Computed values

Pr2C2Te [C2/c, monoclinic] by r2SCAN meta-GGA → bulk modulus B0 68 GPa
LiMgIrSn [F-43m, cubic] by r2SCAN meta-GGA → bulk modulus B0 112 GPa
Pb7SeBr12 [R-3, rhombohedral] by r2SCAN+rVV10 → bulk modulus B0 13 GPa
Th3IrSe2 [C2/m, monoclinic] by r2SCAN meta-GGA → bulk modulus B0 75 GPa
Na3CuTe2 [Pnma, orthorhombic] by r2SCAN+rVV10 → bulk modulus B0 24 GPa
Sc5SbTe4 [R-3m, rhombohedral] by r2SCAN+rVV10 → bulk modulus B0 71 GPa
Ti3In2 [R-3m, rhombohedral] by r2SCAN meta-GGA → bulk modulus B0 98 GPa
cubic magnesium nitride by r2SCAN meta-GGA → bulk modulus B0 119 GPa